First-principles data

## NaCrSe2 in R-3m, rhombohedral, +1.5% uniaxial strain along [1-100]
DFT-LDA results
remark: doubtful
CBM effective mass: 0.35 m₀